DFT results

DFT (PBEsol) run on Ga3Ni2V (space group No. 123) finished: calculated E_g = 0.0 eV
MACE-MPA-0 (machine-learned potential) run on Sr2TlInBr6 (space group R3) finished: bulk elastic modulus = 16 GPa
DFT (r2SCAN) run on H4LaLu (space group No. 123), (1+1) SL finished: electronic density of states near the Fermi level (within about 0.4 eV) = 0.252 states/eV per atom, direction-averaged Drude plasma frequency = 3.997 eV, intraband plasma energy for polarisation parallel to the basal plane = 4.010 eV, intraband plasma energy for polarisation parallel to the c axis = 3.971 eV, (ρλ)_avg over directions = 17.56 10⁻¹⁶ Ω m², basal-plane ρλ = 17.33 10⁻¹⁶ Ω m²
DFT (PBEsol) run on CdMg2O2S (space group No. 8) (remark: doubtful) finished: harmonic average of the effective mass of holes over crystal directions = 0.515 m_e
DFT (r2SCAN) run on VPt5 (space group Cmmm), on the lattice of TiPt5 finished: magnetic moment = 0.2 Bohr magnetons per atom
hybrid DFT (HSE06) run on CaCo2Si2 (space group No. 139), [110] axis strained uniaxially by +2% finished: electronic density of states near the Fermi level (within about 0.2 eV) = 0.223 states/eV per atom, strain energy = 4.668 meV per atom, uniaxial stress (tension positive) = 5.019 GPa
r²SCAN-L run on LiYPtSi (space group F-43m) finished: harmonic average of the effective mass of holes over crystal directions = 0.255 m_e
SCAN run on orthorhombic BCr finished: electronic density of states near the Fermi level (within about 0.2 eV) = 0.595 states/eV per atom, average Fermi velocity = 3.637 10⁵ m/s
hybrid DFT (HSE06) run on BaGaH5 (space group No. 4) finished: calculated E_g = 4.2 eV
DFT (PBEsol) run on CN3NbTi3 (space group No. 123) (remark: without LO-TO splitting) finished: top zone-centre optical mode = 666 1/cm
DFT (r2SCAN) run on HgIn2Se2 (space group R-3m) finished: cell volume per atom = 32 Å3/atom
PET-OMAD-S (machine-learned potential) run on ordered In0.8Ga0.2Sb (space group No. 44) finished: cell volume per atom = 33 Å3/atom
DFT (PBEsol) run on CoCu2Ni (space group No. 123) finished: magnetic moment = 0.6 Bohr magnetons per atom
hybrid DFT (HSE06) run on BaAuZnGe2 (space group I4mm) finished: formation energy = -0.4 eV/atom
GLLB-SC run on rock-salt CdS (space group No. 225), [111] axis strained uniaxially by +1% finished: calculated E_g = 0.9 eV; vs experiment: unstrained CdS (wurtzite, P63mc): band gap = 2.42 eV (at Γ)
mBEEF run on RbN3 (space group R-3m) finished: cell volume per atom = 24 Å3/atom
HSEsol run on Al9NbTiW (space group No. 42) finished: cell volume per atom = 15 Å3/atom
HSE06+D3(BJ) run on BiAlO3 (space group R-3), on the lattice of BiGaO3 finished: calculated lowest direct bandgap = 4.516 eV
r²SCAN+D3(BJ) run on RbKLi2Se2 (space group P4mm), +3% biaxial strain in the (110) plane (remark: without LO-TO splitting) finished: top zone-centre optical mode = 362 1/cm
PET-MAD-S 1.6+D3(BJ) (machine-learned potential) run on CdMg3Se6Zn2 (space group No. 156) finished: lowest zone-centre optic mode frequency (negative when imaginary) = 26.80 1/cm, average lattice thermal conductivity at 300 K = 7.073 W m⁻¹ K⁻¹, in-plane (⊥ c) lattice thermal conductivity at 300 K = 8.673 W m⁻¹ K⁻¹, c-axis component of the lattice thermal conductivity tensor at 300 K = 3.874 W m⁻¹ K⁻¹, Tr(κ_L)/3 at 300 K with zero isotopic mass variance = 7.449 W m⁻¹ K⁻¹
DFT (r2SCAN) run on AlCo2Si2 (space group No. 164), +0.75% equibiaxial strain in (10-10) finished: cell volume per atom = 12 Å3/atom
DFT (PBEsol) run on Cu2CdSnSeTe3 (space group Cm) (remark: without LO-TO splitting) finished: top zone-centre optical mode = 201 1/cm
DFT (r2SCAN) run on AgSe3Ta (space group No. 63) finished: cell volume per atom = 21 Å3/atom
optB88-vdW run on δ-HfN, strained +3.6% in shear between [110] and [001] finished: calculated E_g = 0.0 eV; vs experiment: unstrained HfN (Fm-3m): band gap = 0 eV (a metal, no gap)
PET-OMat-S (machine-learned potential) run on Au5Sr (space group No. 191) finished: lowest zone-centre optic mode frequency (negative when imaginary) = 37.42 1/cm
DFT (PBEsol) run on ordered Ge0.25Si0.75 (space group No. 156) finished: lowest zone-centre optic mode frequency (negative when imaginary) = 82.16 1/cm, average lattice thermal conductivity at 300 K = 63.44 W m⁻¹ K⁻¹, in-plane (⊥ c) lattice thermal conductivity at 300 K = 71.34 W m⁻¹ K⁻¹, Tr(κ_L)/3 at 300 K with zero isotopic mass variance = 71.16 W m⁻¹ K⁻¹; vs experiment: Ge0.25Si0.75 (alloy, amorphous): thermal conductivity = 0.76 W/(m K) (298 K, cross-plane, sputtered film), thermal conductivity = 0.76 W/(m K) (298 K, sputtered film, out-of-plane)
SCAN run on LaCuO3 (space group R-3c) finished: calculated E_g = 0.0 eV
DFT (r2SCAN) run on Ta5V (space group No. 65), +2.25% equibiaxial strain in (010) finished: lattice parameter a = 4.728 Å, unit cell dimension b = 13.43 Å, lattice parameter c = 3.332 Å, density = 15.00 g/cm^3, avg. NN distance r_NN = 2.752 Å, shortest Ta–neighbor distance in the first coordination shell = 2.706 Å
AM05 run on HfZr3V4Sn4 (space group Amm2) (remark: doubtful: it includes the strain energy of another functional's geometry) finished: formation energy = -0.3 eV/atom
PET-OMAD-S+D3(BJ) (machine-learned potential) run on SnCl3 (space group C2/m), at 6 GPa (remark: doubtful: the cells may differ in a second way, such as a distortion that only some of them made, so their differences needn't come from the stated change) finished: cell volume per atom = 22 Å3/atom
DFT (PBEsol) run on B6TaZr2 (space group No. 191) finished: formation energy = -1.0 eV/atom
r²SCAN+D3(BJ) run on ordered PtSe1.2Te0.8 (space group No. 156), [11-20] axis strained uniaxially by +0.75% (remark: without LO-TO splitting) finished: top zone-centre optical mode = 208 1/cm